DFT results

According to DFT (r2SCAN), the (10-1) surface of Cd3GeO5 in P21 has an ionization potential of 6.13 eV.
According to DFT (r2SCAN), the (100) surface of NaLiSrSiO4 in I-4 has an ionization potential of 4.97 eV.
At the DFT (r2SCAN) level, the (001) surface of Tl2Ge2O7 in Imma shows an ionization potential of 6.94 eV.
At the DFT (r2SCAN) level, the (111) surface of perovskite SrTaO2N shows an ionization potential of 4.97 eV.
According to DFT (r2SCAN), the (010) surface of Mg2Zn2InNS4 in Pca21 has an ionization potential of 6.66 eV.